Relaxed structures from a DFT study of Ni on W's site beside an adatom of H in free-standing monolayer 2H-WS2

They can include metastable forms and reference structures, such as a clean host or a free molecule. Learned potentials proposed many of the starting structures, and made any amorphous part.

A slab (HNiS72W35, charge -2, net moment 3 μB), relaxed in r2SCAN+rVV10:
109
Lattice="19.0199 0 0 -9.5099 16.4717 0 0 0 19" pbc="T T F"
S -0.013 2.003 7.3
S 3.174 1.83 7.366
S 6.349 1.823 7.396
S 9.522 1.822 7.421
S 12.695 1.814 7.447
S -1.601 4.631 7.398
S 4.759 4.586 7.391
S 7.931 4.571 7.413
S 11.102 4.564 7.43
S 14.269 4.559 7.433
S 1.595 4.65 7.366
S -3.175 7.334 7.42
S 6.342 7.324 7.419
S 9.511 7.314 7.43
S 12.682 7.312 7.43
S -0.002 7.358 7.402
S 3.174 7.35 7.404
S -4.754 10.06 7.423
S -1.584 10.076 7.417
S 1.587 10.084 7.421
S 4.754 10.076 7.433
S 7.914 10.059 7.448
S 11.089 10.055 7.44
S -6.332 12.78 7.407
S -3.162 12.802 7.413
S 0.008 12.813 7.423
S -7.878 15.479 7.351
S -4.733 15.535 7.383
S -1.574 15.548 7.411
S 1.597 15.549 7.437
S 15.866 1.777 7.473
S 3.182 12.815 7.453
S 6.347 12.819 7.475
S 9.475 12.789 7.47
S 4.775 15.538 7.475
S 8.087 15.622 7.775
Ni 0.39 0.333 8.757
W 4.749 2.743 8.939
W 1.594 2.82 8.905
W -6.328 16.45 8.917
W 7.924 2.737 8.97
W 11.098 2.735 8.994
W 14.276 2.738 9.008
W -1.576 2.815 8.956
W -3.171 5.511 8.983
W 0.004 5.529 8.955
W 3.172 5.516 8.953
W 6.337 5.484 8.968
W 9.511 5.48 8.984
W 12.686 5.482 8.992
W -4.753 8.237 8.988
W 4.751 8.237 8.982
W 7.921 8.221 8.994
W 11.098 8.221 8.993
W -1.585 8.251 8.978
W 1.585 8.251 8.974
W -6.327 10.973 8.99
W -3.168 10.979 8.982
W -0.002 10.986 8.985
W 3.164 10.976 9
W 6.321 10.968 9.017
W 9.505 10.957 9.015
W 11.1 13.65 8.977
W -4.751 13.717 8.966
W -1.583 13.722 8.979
W 1.58 13.721 9.002
W 4.748 13.711 9.042
W -3.17 16.461 8.959
W -0.003 16.465 8.985
W 3.164 16.458 9.017
W 7.907 13.633 9.097
W 6.29 16.437 9.085
S 0.01 1.872 10.442
S -7.988 15.562 10.425
S 3.146 1.824 10.471
S 6.32 1.826 10.515
S 9.499 1.825 10.544
S -1.57 4.617 10.533
S 1.591 4.6 10.51
S 4.743 4.564 10.513
S 7.915 4.563 10.534
S 11.094 4.568 10.55
S -3.164 7.333 10.548
S 0.003 7.336 10.535
S 3.165 7.321 10.535
S 6.33 7.301 10.543
S -1.586 10.071 10.547
S -6.322 12.806 10.549
S -3.172 12.813 10.538
S -4.775 15.56 10.513
S -1.6 15.555 10.537
S 12.679 1.831 10.567
S 15.891 1.853 10.562
S 14.274 4.579 10.556
S 9.51 7.303 10.552
S 12.686 7.312 10.553
S 4.737 10.042 10.565
S 7.916 10.034 10.571
S 11.109 10.043 10.559
S -4.747 10.064 10.552
S 1.574 10.063 10.551
S 6.299 12.745 10.626
S -0.013 12.809 10.553
S 3.145 12.793 10.577
S 9.552 12.762 10.591
S 4.696 15.537 10.621
S 1.562 15.551 10.563
S 7.882 15.492 10.73
H 7.054 15.032 11.7

A slab (HNiS72W35, charge -2, net moment 3 μB), relaxed in r2SCAN+rVV10:
109
Lattice="19.0199 0 0 -9.5099 16.4717 0 0 0 19" pbc="T T F"
S -7.777 15.456 7.71
S 3.176 1.835 7.773
S 6.355 1.829 7.796
S 9.518 1.83 7.826
S -0.045 1.908 7.768
S -1.609 4.591 7.822
S 1.579 4.602 7.793
S 4.756 4.587 7.803
S 7.928 4.585 7.82
S 11.094 4.579 7.839
S -3.174 7.32 7.834
S -0.003 7.328 7.824
S 3.17 7.334 7.82
S 6.341 7.337 7.83
S 9.506 7.335 7.839
S 12.674 7.326 7.84
S -4.745 10.052 7.829
S -1.574 10.059 7.825
S 1.593 10.071 7.833
S 11.081 10.08 7.845
S -6.299 12.767 7.806
S -3.138 12.788 7.809
S 0.019 12.802 7.829
S -4.681 15.527 7.771
S -1.554 15.544 7.809
S 1.597 15.548 7.843
S 12.674 1.822 7.863
S 15.815 1.797 7.897
S 14.256 4.571 7.854
S 4.757 10.082 7.85
S 7.92 10.092 7.862
S 3.184 12.819 7.871
S 6.337 12.845 7.902
S 9.463 12.86 7.895
S 4.771 15.555 7.899
S 8.069 15.67 8.224
Ni 0.503 0.176 9.156
W 4.755 2.741 9.346
W 1.578 2.764 9.327
W -6.265 16.444 9.311
W 7.921 2.746 9.374
W 11.082 2.749 9.404
W 14.244 2.752 9.433
W 17.371 2.787 9.398
W -3.169 5.504 9.404
W -0.005 5.494 9.378
W 3.163 5.495 9.368
W 6.335 5.494 9.377
W 9.504 5.496 9.393
W 12.671 5.5 9.404
W -4.752 8.236 9.398
W -1.585 8.237 9.392
W 1.584 8.237 9.388
W 4.749 8.236 9.395
W 7.92 8.244 9.405
W 11.092 8.246 9.402
W -6.321 10.969 9.393
W -3.156 10.972 9.386
W 0.004 10.975 9.394
W 3.163 10.976 9.414
W 6.326 10.982 9.434
W 9.511 10.998 9.425
W -7.855 13.696 9.368
W -4.718 13.71 9.362
W -1.571 13.717 9.38
W 1.577 13.722 9.412
W -3.143 16.46 9.358
W 0 16.467 9.389
W 3.147 16.458 9.432
W 15.754 0.024 9.535
W 4.737 13.728 9.467
W 7.868 13.704 9.521
S -0.023 1.787 10.853
S 3.162 1.813 10.88
S 6.329 1.825 10.919
S 9.489 1.831 10.95
S 1.583 4.556 10.923
S 4.746 4.56 10.922
S 7.912 4.573 10.941
S 0.003 7.316 10.948
S 3.163 7.307 10.946
S -6.291 12.801 10.944
S -3.153 12.806 10.942
S -7.868 15.538 10.854
S -4.725 15.55 10.915
S -1.586 15.551 10.941
S 12.645 1.838 10.984
S 15.826 1.891 11.015
S -1.579 4.596 10.965
S 11.081 4.583 10.961
S 14.253 4.6 10.974
S -3.166 7.329 10.963
S 6.332 7.312 10.953
S 9.505 7.323 10.96
S 12.677 7.33 10.963
S 4.738 10.044 10.976
S -4.739 10.064 10.957
S -1.58 10.061 10.956
S 1.576 10.053 10.964
S 7.928 10.064 10.981
S 11.106 10.072 10.968
S -0.01 12.801 10.96
S 3.135 12.794 10.993
S 6.285 12.758 11.048
S 9.554 12.84 10.983
S 1.55 15.551 10.976
S 4.656 15.549 11.056
H 8.814 16.148 11.058
S 7.663 15.45 11.29

A slab (HNiS72W35, charge -2, net moment 1 μB), relaxed in HSE06:
109
Lattice="18.9535 0 0 -9.4768 16.4142 0 0 0 19" pbc="T T F"
S 3.181 1.836 7.342
S -0.011 1.893 7.347
S 1.585 4.618 7.34
S -7.842 15.456 7.345
S -4.685 15.477 7.341
S 6.336 1.821 7.372
S 9.486 1.82 7.397
S 12.632 1.812 7.423
S 15.759 1.793 7.436
S -1.593 4.587 7.366
S 4.745 4.576 7.372
S 7.903 4.563 7.39
S 11.059 4.557 7.404
S 14.211 4.557 7.41
S -3.161 7.302 7.393
S -0.002 7.316 7.384
S 3.162 7.318 7.385
S 6.319 7.304 7.397
S 9.476 7.298 7.404
S 12.636 7.295 7.402
S -4.733 10.025 7.394
S -1.573 10.034 7.391
S 1.585 10.043 7.398
S 4.738 10.043 7.411
S 7.886 10.032 7.423
S 11.052 10.028 7.41
S -6.3 12.74 7.366
S -3.141 12.754 7.384
S 0.013 12.765 7.398
S 3.174 12.775 7.43
S 9.432 12.751 7.436
S -1.558 15.493 7.385
S 1.59 15.495 7.411
S 6.326 12.785 7.451
S 4.758 15.499 7.451
S 8.05 15.59 7.735
Ni 0.517 0.299 8.759
W 4.745 2.739 8.913
W 7.899 2.733 8.942
W 1.603 2.809 8.88
W 17.305 2.788 8.932
W 0.002 5.486 8.928
W 3.156 5.488 8.929
W 6.317 5.473 8.942
W -1.58 8.215 8.948
W 1.579 8.216 8.947
W -3.152 10.938 8.949
W 11.067 13.592 8.931
W -4.724 13.673 8.928
W -1.571 13.673 8.947
W -6.242 16.397 8.881
W -3.145 16.403 8.929
W 11.049 2.735 8.965
W 14.202 2.74 8.98
W -3.15 5.487 8.953
W 9.476 5.471 8.956
W 12.634 5.475 8.961
W -4.734 8.209 8.956
W 4.735 8.209 8.956
W 7.893 8.201 8.965
W 11.059 8.203 8.961
W -6.3 10.943 8.954
W 0.001 10.943 8.955
W 3.154 10.939 8.972
W 6.299 10.938 8.988
W 9.475 10.929 8.981
W 1.574 13.675 8.972
W 4.734 13.676 9.011
W 0.001 16.41 8.956
W 3.146 16.4 8.987
W 15.726 0.025 9.054
W 7.885 13.606 9.055
S -0.004 1.743 10.329
S -7.97 15.541 10.328
S 3.154 1.821 10.439
S 6.309 1.821 10.483
S 9.464 1.822 10.512
S 12.615 1.828 10.533
S 15.783 1.876 10.548
S -1.565 4.577 10.508
S 1.579 4.566 10.486
S 4.731 4.552 10.483
S 7.89 4.555 10.502
S 11.052 4.562 10.517
S 14.216 4.581 10.519
S -3.153 7.303 10.513
S 0.001 7.296 10.498
S 3.153 7.292 10.503
S 6.31 7.284 10.512
S 9.478 7.289 10.517
S 12.64 7.297 10.516
S -4.728 10.032 10.513
S -1.578 10.031 10.511
S 1.57 10.025 10.518
S 4.722 10.013 10.531
S 7.891 10.01 10.533
S 11.075 10.02 10.519
S 9.516 12.73 10.548
S -6.295 12.771 10.509
S -3.157 12.766 10.498
S -0.009 12.761 10.518
S 3.138 12.754 10.541
S -4.732 15.498 10.486
S -1.585 15.498 10.503
S 1.556 15.496 10.531
S 6.285 12.719 10.585
S 4.681 15.497 10.584
S 7.851 15.476 10.666
H 7.055 15.02 11.66

A slab (HNiS72W35, charge -2, net moment 1 μB), relaxed in HSE06:
109
Lattice="18.9535 0 0 -9.4768 16.4142 0 0 0 19" pbc="T T F"
S 0.046 1.977 7.741
S 7.789 15.387 7.741
S 9.473 1.819 7.825
S 12.634 1.816 7.795
S 15.819 1.811 7.777
S -1.575 4.633 7.775
S 1.611 4.604 7.81
S 4.748 4.56 7.847
S 7.9 4.556 7.836
S 11.059 4.559 7.817
S 14.222 4.566 7.795
S -3.162 7.325 7.813
S 0.005 7.326 7.815
S 3.165 7.31 7.828
S 6.322 7.294 7.838
S 9.482 7.296 7.836
S 12.638 7.302 7.826
S 1.569 10.038 7.824
S 4.73 10.02 7.828
S 7.903 10.024 7.848
S -4.746 10.053 7.845
S -1.592 10.051 7.83
S 3.136 12.749 7.815
S 6.296 12.718 7.811
S -0.023 12.768 7.83
S -1.602 15.499 7.844
S 1.553 15.491 7.813
S 4.678 15.464 7.775
S 3.197 1.798 7.883
S 6.322 1.815 7.86
S 11.067 10.033 7.86
S 9.52 12.748 7.883
S -6.35 12.806 7.904
S -3.193 12.787 7.872
S -4.788 15.512 7.903
S -8.115 15.629 8.211
Ni 18.499 0.264 9.114
W 14.233 2.726 9.333
W -1.541 2.81 9.307
W 6.274 16.345 9.307
W 4.758 2.746 9.422
W 7.912 2.735 9.397
W 11.068 2.729 9.367
W 1.662 2.803 9.38
W -3.155 5.491 9.354
W 0.004 5.501 9.363
W 3.162 5.501 9.392
W 6.327 5.476 9.396
W 9.486 5.467 9.385
W 12.648 5.465 9.367
W -4.736 8.213 9.385
W -1.579 8.223 9.378
W 1.58 8.221 9.383
W 4.736 8.21 9.392
W 7.899 8.198 9.396
W 11.065 8.196 9.397
W -6.306 10.944 9.426
W -3.161 10.946 9.406
W -0.007 10.948 9.388
W 3.148 10.937 9.383
W 6.295 10.927 9.392
W 9.478 10.922 9.422
W 7.881 13.575 9.38
W -1.582 13.68 9.406
W 1.566 13.672 9.377
W 4.716 13.662 9.363
W -3.153 16.405 9.426
W -0.003 16.41 9.385
W 3.145 16.403 9.354
W 3.206 0.044 9.521
W 11.042 13.617 9.522
W -4.753 13.688 9.459
S 0.017 1.85 10.835
S 15.844 1.796 10.845
S 7.885 15.477 10.835
S 9.502 1.822 10.94
S 12.666 1.818 10.906
S 11.077 4.549 10.929
S 14.236 4.538 10.906
S -1.576 4.578 10.909
S 1.578 4.602 10.946
S 7.912 4.561 10.949
S -3.153 7.294 10.93
S -0.002 7.308 10.933
S 9.484 7.283 10.949
S 12.65 7.276 10.94
S 1.573 10.036 10.945
S 6.281 12.748 10.946
S 3.148 12.764 10.933
S 1.584 15.5 10.93
S 4.725 15.492 10.909
S 6.348 1.832 10.97
S 3.181 1.894 10.999
S 4.748 4.587 10.959
S 3.154 7.313 10.951
S 6.318 7.296 10.952
S -4.726 10.015 10.964
S -1.576 10.03 10.95
S 4.722 10.027 10.951
S 7.879 10.01 10.959
S 11.065 10.002 10.97
S -6.292 12.715 11.035
S 9.428 12.714 10.999
S -3.146 12.76 10.977
S 0.003 12.765 10.95
S -4.68 15.507 11.035
S -1.559 15.501 10.964
H -8.864 16.061 11.083
S -7.697 15.388 11.259

A slab (HNiS72W35, charge -2, net moment 3 μB), relaxed in HSE06:
109
Lattice="18.9535 0 0 -9.4768 16.4142 0 0 0 19" pbc="T T F"
S -0.016 2.015 7.309
S 3.168 1.825 7.38
S 6.33 1.818 7.41
S 9.49 1.817 7.435
S 11.064 4.55 7.443
S 14.219 4.547 7.446
S -1.596 4.625 7.41
S 1.592 4.637 7.38
S 4.745 4.572 7.406
S 7.905 4.556 7.427
S -3.164 7.313 7.433
S -0.001 7.335 7.416
S 3.164 7.326 7.418
S 6.321 7.299 7.434
S 9.479 7.289 7.443
S 12.639 7.288 7.444
S -4.735 10.026 7.436
S -1.577 10.043 7.431
S 1.583 10.049 7.435
S 4.738 10.04 7.446
S -6.307 12.733 7.422
S -3.148 12.758 7.426
S 0.009 12.769 7.437
S -7.836 15.414 7.352
S -4.712 15.481 7.396
S -1.566 15.495 7.425
S 12.65 1.81 7.46
S 15.811 1.775 7.485
S 7.887 10.023 7.461
S 11.053 10.019 7.453
S 9.444 12.739 7.48
S 3.17 12.77 7.465
S 6.323 12.769 7.486
S 1.59 15.496 7.451
S 4.75 15.484 7.484
S 8.03 15.552 7.759
Ni 0.37 0.307 8.751
W 4.736 2.736 8.949
W 1.597 2.811 8.914
W -6.297 16.398 8.925
W 7.899 2.729 8.979
W 11.06 2.728 9.003
W 14.226 2.731 9.015
W -1.569 2.816 8.962
W -3.161 5.497 8.992
W 0.005 5.514 8.964
W 3.163 5.499 8.963
W 6.317 5.466 8.978
W 9.479 5.462 8.994
W 12.642 5.465 9.001
W -4.736 8.21 8.998
W -1.578 8.224 8.988
W 1.581 8.224 8.984
W 4.736 8.209 8.992
W 7.895 8.192 9.003
W 11.061 8.192 9.003
W -6.302 10.933 8.999
W -3.155 10.942 8.992
W -0.001 10.949 8.995
W 3.154 10.938 9.009
W 6.299 10.927 9.025
W 9.474 10.916 9.022
W 11.06 13.603 8.981
W -4.731 13.67 8.974
W -1.576 13.676 8.988
W 1.575 13.674 9.01
W 4.731 13.664 9.048
W -3.156 16.404 8.968
W -0.002 16.409 8.994
W 3.151 16.403 9.025
W 7.881 13.579 9.1
W 6.261 16.378 9.088
S 0.005 1.88 10.445
S -7.948 15.505 10.434
S 3.14 1.818 10.476
S 6.301 1.821 10.52
S 9.467 1.82 10.549
S 4.729 4.55 10.519
S 7.889 4.548 10.54
S -1.566 4.608 10.537
S 1.588 4.586 10.514
S 0.005 7.313 10.54
S 3.155 7.297 10.54
S 6.31 7.277 10.548
S -6.3 12.762 10.549
S -3.16 12.77 10.543
S -4.754 15.507 10.516
S -1.592 15.502 10.542
S 12.636 1.827 10.57
S 15.838 1.85 10.56
S 11.057 4.554 10.555
S 14.225 4.565 10.56
S -3.153 7.311 10.553
S 9.478 7.279 10.557
S 12.643 7.287 10.558
S -4.728 10.031 10.558
S -1.579 10.038 10.552
S 1.57 10.029 10.556
S 4.721 10.008 10.569
S 7.89 9.999 10.574
S 11.072 10.008 10.563
S 3.135 12.749 10.58
S 6.277 12.701 10.627
S 9.523 12.716 10.591
S -0.011 12.766 10.558
S 1.557 15.498 10.568
S 4.677 15.482 10.623
S 7.852 15.434 10.717
H 7.031 14.979 11.691

A slab (HNiS72W35, charge -2, net moment 3 μB), relaxed in HSE06:
109
Lattice="18.9535 0 0 -9.4768 16.4142 0 0 0 19" pbc="T T F"
S -7.733 15.388 7.719
S 3.168 1.832 7.79
S 6.335 1.823 7.815
S 9.485 1.825 7.845
S -0.049 1.923 7.769
S -1.605 4.58 7.842
S 1.575 4.591 7.81
S 4.741 4.574 7.821
S 7.901 4.57 7.838
S -0.002 7.305 7.842
S 3.16 7.31 7.838
S 6.32 7.313 7.848
S -4.725 10.016 7.847
S -1.567 10.025 7.845
S -6.269 12.717 7.823
S -3.124 12.744 7.828
S 0.02 12.758 7.849
S -4.662 15.474 7.79
S -1.547 15.49 7.828
S 12.628 1.818 7.879
S 15.756 1.797 7.911
S 11.055 4.565 7.857
S 14.205 4.56 7.871
S -3.161 7.297 7.852
S 9.473 7.31 7.857
S 12.631 7.301 7.859
S 1.588 10.036 7.853
S 4.74 10.046 7.868
S 11.045 10.043 7.862
S 7.893 10.055 7.879
S 3.172 12.775 7.888
S 6.31 12.794 7.915
S 9.433 12.813 7.911
S 1.59 15.495 7.861
S 4.75 15.503 7.914
S 8.012 15.596 8.207
Ni 0.467 0.171 9.148
W 1.581 2.758 9.338
W -6.239 16.394 9.323
W 4.741 2.734 9.359
W 7.895 2.738 9.388
W 11.043 2.741 9.417
W 14.191 2.746 9.445
W 17.309 2.777 9.407
W -3.159 5.489 9.418
W -0.003 5.478 9.391
W 3.154 5.478 9.381
W 6.315 5.477 9.391
W 9.471 5.478 9.407
W 12.626 5.483 9.418
W -4.734 8.207 9.413
W -1.578 8.209 9.407
W 1.579 8.21 9.403
W 4.734 8.208 9.408
W 7.893 8.216 9.418
W 11.054 8.217 9.416
W -6.296 10.928 9.406
W -3.142 10.935 9.401
W 0.005 10.937 9.409
W 3.152 10.939 9.428
W 6.304 10.942 9.446
W 9.479 10.958 9.436
W -7.819 13.645 9.376
W -4.698 13.661 9.375
W -1.563 13.67 9.395
W 1.572 13.675 9.425
W -3.13 16.403 9.372
W 0.001 16.411 9.403
W 3.134 16.403 9.444
W 15.697 0.031 9.542
W 4.721 13.68 9.477
W 7.836 13.651 9.527
S -0.019 1.789 10.863
S 3.152 1.81 10.887
S 6.308 1.82 10.928
S 1.58 4.542 10.93
S 4.73 4.546 10.931
S -7.834 15.475 10.859
S -4.708 15.497 10.923
S 9.456 1.826 10.959
S 12.601 1.833 10.991
S 15.769 1.89 11.019
S -1.575 4.58 10.97
S 7.885 4.558 10.951
S 11.042 4.569 10.97
S 14.202 4.587 10.982
S -3.154 7.305 10.974
S 0.004 7.291 10.958
S 3.153 7.282 10.956
S 6.311 7.288 10.962
S 9.473 7.298 10.969
S 12.633 7.306 10.973
S -4.72 10.028 10.967
S -1.573 10.027 10.966
S 1.572 10.019 10.974
S 4.722 10.01 10.985
S 7.902 10.029 10.989
S 11.068 10.037 10.976
S -6.265 12.753 10.951
S -3.141 12.762 10.952
S -0.008 12.758 10.971
S 3.126 12.751 11.001
S 9.524 12.795 10.984
S -1.579 15.498 10.951
S 1.545 15.498 10.985
S 6.262 12.713 11.055
S 4.64 15.498 11.06
H 8.791 16.084 11.086
S 7.63 15.397 11.281

A slab (HNiS72W35, charge -2, net moment 1 μB), relaxed in HSE06:
109
Lattice="18.9535 0 0 -9.4768 16.4142 0 0 0 19" pbc="T T F"
S -0.049 1.978 7.325
S -7.788 15.383 7.326
S 3.131 1.807 7.372
S 6.316 1.814 7.391
S 9.477 1.818 7.42
S 12.627 1.815 7.447
S -1.611 4.61 7.397
S 1.575 4.63 7.368
S 4.73 4.562 7.391
S 7.892 4.555 7.413
S 11.051 4.554 7.429
S 14.203 4.562 7.436
S -3.164 7.31 7.419
S -0.004 7.326 7.407
S 3.161 7.322 7.408
S 6.314 7.297 7.419
S 9.47 7.291 7.428
S 12.632 7.292 7.429
S -4.727 10.017 7.419
S -1.568 10.037 7.417
S 1.592 10.048 7.422
S 4.746 10.048 7.435
S 7.886 10.026 7.447
S 11.054 10.017 7.436
S -6.289 12.713 7.397
S -3.133 12.746 7.407
S 0.022 12.767 7.422
S -4.678 15.462 7.368
S -1.554 15.49 7.408
S 1.599 15.499 7.435
S 15.754 1.808 7.459
S 9.443 12.737 7.459
S 3.188 12.782 7.455
S 6.348 12.796 7.48
S 4.78 15.513 7.48
S 8.106 15.622 7.767
Ni 0.45 0.258 8.714
W 4.717 2.722 8.929
W 1.534 2.806 8.9
W 3.154 5.488 8.949
W -6.279 16.338 8.9
W -3.147 16.4 8.95
W 7.883 2.726 8.963
W 11.04 2.733 8.989
W 14.194 2.746 9.006
W 17.293 2.803 8.96
W -3.162 5.501 8.981
W -0.004 5.501 8.954
W 6.303 5.462 8.963
W 9.466 5.464 8.979
W 12.625 5.474 8.988
W -4.735 8.208 8.984
W -1.58 8.22 8.975
W 1.58 8.222 8.971
W 4.735 8.21 8.978
W 7.888 8.193 8.989
W 11.054 8.195 8.987
W -6.293 10.924 8.981
W -3.147 10.935 8.975
W 0.008 10.947 8.98
W 3.162 10.945 8.995
W 6.309 10.942 9.012
W 9.476 10.918 9.006
W 11.075 13.573 8.96
W -4.714 13.658 8.954
W -1.566 13.67 8.971
W 1.584 13.679 8.995
W 4.753 13.685 9.035
W 0.002 16.408 8.979
W 3.155 16.405 9.012
W 15.748 0.047 9.086
W 7.916 13.612 9.086
S -0.023 1.83 10.41
S 3.103 1.79 10.439
S -7.902 15.476 10.412
S 6.285 1.815 10.502
S 9.452 1.82 10.534
S 4.715 4.534 10.502
S 7.876 4.546 10.524
S -1.578 4.598 10.533
S 1.573 4.574 10.502
S 11.041 4.559 10.542
S 14.206 4.584 10.547
S -3.154 7.311 10.543
S 0.002 7.306 10.526
S 3.153 7.293 10.525
S 6.303 7.274 10.534
S 9.469 7.281 10.542
S 12.635 7.294 10.544
S -4.722 10.026 10.543
S -1.571 10.035 10.537
S 1.578 10.03 10.542
S 11.074 10.009 10.547
S -6.283 12.747 10.533
S -3.147 12.761 10.526
S 0 12.764 10.542
S -4.729 15.487 10.502
S -1.584 15.497 10.525
S 12.609 1.83 10.558
S 15.776 1.89 10.577
S 4.729 10.017 10.553
S 7.89 10.003 10.558
S 6.303 12.728 10.607
S 9.526 12.715 10.577
S 3.152 12.761 10.562
S 1.563 15.5 10.554
S 4.699 15.507 10.607
S 7.881 15.491 10.7
H 7.068 15.023 11.675

A slab (HNiS72W35, charge +1, net moment 2 μB), relaxed in HSE06:
109
Lattice="18.9535 0 0 -9.4768 16.4142 0 0 0 19" pbc="T T F"
S 3.161 1.82 7.349
S 0.005 2.021 7.265
S 1.601 4.644 7.346
S 6.329 1.822 7.375
S 9.489 1.821 7.399
S 12.652 1.813 7.425
S 11.063 4.55 7.404
S 14.216 4.542 7.403
S -1.595 4.615 7.374
S 4.751 4.569 7.37
S 7.907 4.557 7.391
S -3.165 7.309 7.391
S 0.002 7.335 7.375
S 3.172 7.325 7.383
S 6.327 7.298 7.399
S 9.479 7.289 7.406
S 12.635 7.287 7.401
S -4.74 10.027 7.396
S -1.577 10.044 7.392
S 4.746 10.04 7.417
S 7.895 10.026 7.431
S 11.047 10.021 7.415
S 1.589 10.05 7.4
S -6.315 12.742 7.394
S -3.15 12.762 7.389
S 0.011 12.773 7.403
S 3.174 12.774 7.437
S -7.853 15.454 7.354
S -4.707 15.484 7.367
S -1.566 15.501 7.392
S 1.592 15.501 7.42
S 15.818 1.761 7.451
S 6.328 12.77 7.476
S 9.443 12.763 7.471
S 4.752 15.487 7.472
S 8.014 15.55 7.739
Ni 0.256 0.285 8.713
W 6.321 0.001 8.938
W 4.735 2.736 8.918
W 7.899 2.732 8.947
W -1.547 2.8 8.928
W 1.573 2.811 8.875
W -3.167 5.487 8.95
W 0.008 5.513 8.924
W 3.175 5.494 8.929
W 6.321 5.465 8.945
W -1.578 8.221 8.947
W 1.583 8.221 8.947
W -4.731 13.674 8.944
W -6.307 16.378 8.9
W 9.476 0.002 8.962
W 12.629 0 8.998
W 11.06 2.731 8.968
W 14.231 2.732 8.981
W 9.48 5.463 8.959
W 12.642 5.464 8.961
W -4.739 8.207 8.956
W 4.743 8.206 8.96
W 7.9 8.192 8.972
W 11.06 8.193 8.966
W -3.158 10.943 8.952
W 0 10.949 8.958
W 3.159 10.939 8.979
W 6.311 10.919 9.002
W 9.479 10.918 8.998
W 12.64 10.929 8.963
W 11.075 13.636 8.971
W -1.578 13.679 8.954
W 1.576 13.678 8.979
W 4.731 13.666 9.029
W 7.871 13.593 9.104
W 6.27 16.374 9.076
S 3.125 1.816 10.44
S 0.014 1.877 10.407
S -7.933 15.502 10.429
S 6.301 1.826 10.493
S 9.468 1.826 10.519
S 12.636 1.838 10.541
S 15.839 1.846 10.537
S 4.734 4.548 10.49
S -1.566 4.606 10.492
S 1.591 4.592 10.475
S 7.894 4.55 10.509
S 11.058 4.557 10.521
S 14.225 4.566 10.524
S -3.155 7.306 10.511
S 0.003 7.312 10.503
S 3.159 7.296 10.506
S 6.315 7.274 10.519
S 9.482 7.276 10.525
S 12.644 7.286 10.521
S -4.73 10.027 10.518
S -1.581 10.035 10.513
S 1.57 10.027 10.522
S 4.722 10.001 10.541
S 11.075 10.004 10.535
S -6.289 12.753 10.52
S -3.158 12.768 10.509
S -0.013 12.766 10.524
S -4.744 15.506 10.489
S -1.59 15.505 10.51
S 1.554 15.503 10.538
S 7.899 9.993 10.551
S 3.129 12.748 10.556
S 6.266 12.687 10.61
S 9.523 12.72 10.579
S 4.667 15.487 10.598
S 7.802 15.415 10.76
H 6.985 14.966 11.735

A slab (HNiS72W35, charge +2, net moment 1 μB), relaxed in rev-vdW-DF2:
109
Lattice="19.0394 0 0 -9.5197 16.4886 0 0 0 19" pbc="T T F"
S 3.2 1.848 7.266
S 6.37 1.839 7.293
S 9.533 1.833 7.317
S 12.697 1.821 7.346
S 0.022 1.92 7.265
S -1.592 4.599 7.293
S 1.606 4.643 7.266
S 4.779 4.598 7.291
S 7.945 4.585 7.309
S 11.11 4.575 7.323
S 14.273 4.56 7.326
S -3.182 7.326 7.311
S -0.001 7.347 7.3
S 3.184 7.349 7.306
S 6.355 7.337 7.317
S 9.519 7.329 7.323
S 12.688 7.323 7.315
S -4.769 10.072 7.312
S -1.587 10.079 7.309
S 1.592 10.087 7.322
S 4.763 10.085 7.34
S 7.925 10.079 7.347
S 11.087 10.076 7.329
S -6.344 12.814 7.297
S -3.164 12.818 7.303
S 0.009 12.827 7.322
S -7.876 15.557 7.28
S -4.71 15.56 7.27
S -1.568 15.573 7.308
S 1.597 15.571 7.342
S 15.87 1.774 7.374
S 3.183 12.83 7.361
S 6.345 12.833 7.404
S 9.471 12.84 7.377
S 4.769 15.561 7.404
S 8.076 15.649 7.738
Ni 0.428 0.274 8.716
W 1.605 2.821 8.826
W -6.288 16.471 8.831
W 6.357 0.008 8.872
W 9.517 0.005 8.9
W 12.674 0.005 8.942
W 11.105 2.748 8.908
W 14.28 2.741 8.926
W -1.605 2.792 8.88
W 4.774 2.757 8.858
W 7.94 2.751 8.885
W 0.01 5.509 8.867
W 3.188 5.508 8.871
W 6.354 5.498 8.884
W 9.523 5.495 8.896
W 12.694 5.497 8.898
W 15.862 5.492 8.888
W -1.591 8.246 8.883
W 1.587 8.247 8.886
W 4.764 8.24 8.9
W 7.933 8.237 8.909
W 11.108 8.238 8.899
W 14.273 8.241 8.89
W -3.177 10.99 8.884
W -0.005 10.991 8.895
W 3.167 10.986 8.919
W 6.34 10.969 8.942
W 9.513 10.985 8.929
W 12.686 10.991 8.891
W -4.753 13.745 8.871
W -1.587 13.741 8.888
W 1.578 13.738 8.92
W 11.12 13.693 8.888
W 4.744 13.728 8.976
W 7.889 13.671 9.044
W 6.274 16.471 9.039
S 0.02 1.794 10.323
S -7.989 15.618 10.316
S 3.17 1.833 10.406
S 1.597 4.597 10.445
S 4.764 4.576 10.45
S -4.752 15.577 10.447
S 6.344 1.838 10.45
S 9.509 1.837 10.477
S 12.676 1.849 10.505
S 15.88 1.869 10.52
S -1.568 4.604 10.46
S 7.934 4.579 10.467
S 11.105 4.585 10.478
S 14.279 4.592 10.481
S -3.174 7.328 10.463
S -0.002 7.33 10.456
S 3.171 7.322 10.464
S 6.346 7.314 10.477
S 9.525 7.319 10.479
S 12.696 7.327 10.476
S 4.74 10.045 10.499
S 7.936 10.046 10.507
S -4.761 10.075 10.465
S -1.596 10.073 10.465
S 1.57 10.064 10.478
S 11.119 10.062 10.483
S -6.324 12.829 10.466
S -3.178 12.825 10.457
S -0.021 12.818 10.479
S 3.133 12.801 10.517
S 9.558 12.798 10.529
S -1.597 15.575 10.464
S 1.552 15.571 10.498
S 6.289 12.745 10.569
S 4.668 15.558 10.566
S 7.826 15.502 10.723
H 7.029 15.046 11.735
